A neutral He interstitial in Rb2NbCl6 (Fm-3m) (36-atom cell) was studied in PBEsol+DMFT, where its maximum long-time d-shell magnetic moment in the paramagnetic phase equals 0.914 μB and its maximum instantaneous local moment of a d shell equals 1.595 μB.

Within PBEsol+DMFT, Pd on the vanadium site (site 2 of 4) in triclinic SrV$_{4}$O$_{10}$ (P-1, no. 2) (1 out of 8) is found to have a maximum long-time d-shell magnetic moment in the paramagnetic phase of 0.920 μB and a maximum instantaneous local moment of a d shell of 1.614 μB.

Within PBEsol+DMFT, β-molybdenum digermanide (I4/mmm, no. 139) is found to have a maximum long-time d-shell magnetic moment in the paramagnetic phase of 0.065 μB and a maximum instantaneous local moment of a d shell of 1.712 μB.

a hexagonal BaMn$_{3}$As$_{3}$(10-10) slab (P6$_{3}$/m, no. 176) (t$_{film}$ = 15.0 Å) was studied in PBEsol+DMFT, where its maximum long-time d-shell magnetic moment in the paramagnetic phase equals 0.882 μB, its maximum instantaneous local moment of a d shell equals 2.204 μB and its quasiparticle mass renormalization equals 1.975.

tetragonal TbNi₂P₂ (I4/mmm, tetragonal) was studied in PBEsol+DMFT, where its maximum long-time d-shell magnetic moment in the paramagnetic phase equals 0.027 μB, its maximum instantaneous local moment of a d shell equals 0.965 μB and its quasiparticle mass renormalization equals 1.142.

Within PBEsol+DMFT, Mn on the Ni site in tetragonal Fe$_{2}$NiZnN (P4/mmm, no. 123) (doped with 16.7% manganese) is found to have a maximum long-time d-shell magnetic moment in the paramagnetic phase of 2.953 μB and a maximum instantaneous local moment of a d shell of 3.260 μB.

Within PBEsol+DMFT, F on the C site (next to 6 W) in trigonal Ti$_{2}$W$_{3}$C$_{2}$N$_{3}$ (P3m1, no. 156) (1 out of 8) is found to have a maximum long-time d-shell magnetic moment in the paramagnetic phase of 0.157 μB and a maximum instantaneous local moment of a d shell of 1.495 μB.

monoclinic MnCo$_{4}$Ni$_{2}$ (Cm, no. 8) was studied in PBEsol+DMFT, where its maximum long-time d-shell magnetic moment in the paramagnetic phase equals 0.862 μB, its maximum instantaneous local moment of a d shell equals 2.227 μB and its quasiparticle mass renormalization equals 2.051.

Within PBEsol+DMFT, orthorhombic NiMn$_{6}$Pd (Pmm2, no. 25) is found to have a maximum long-time d-shell magnetic moment in the paramagnetic phase of 1.135 μB, a maximum instantaneous local moment of a d shell of 2.354 μB and a quasiparticle mass renormalization of 2.043.

Within PBEsol+DMFT, a neutral missing Ni atom in tetragonal Pd$_{3}$NiSe$_{4}$ (P4$_{2}$/m, no. 84) (supercell size: 32 atoms) is found to have a maximum long-time d-shell magnetic moment in the paramagnetic phase of 0.433 μB and a maximum instantaneous local moment of a d shell of 1.066 μB.

Within PBEsol+DMFT, a monoclinic La$_{2}$Mn$_{2}$CGe$_{2}$(010) slab (C2/m, no. 12) (t$_{film}$ = 6.1 Å) is found to have a maximum long-time d-shell magnetic moment in the paramagnetic phase of 2.496 μB and a maximum instantaneous local moment of a d shell of 2.936 μB.

tetragonal Co$_{2}$Ni$_{3}$ (I4/mmm, no. 139) was studied in PBEsol+DMFT, where its maximum long-time d-shell magnetic moment in the paramagnetic phase equals 1.101 μB, its maximum instantaneous local moment of a d shell equals 1.696 μB and its quasiparticle mass renormalization equals 2.529.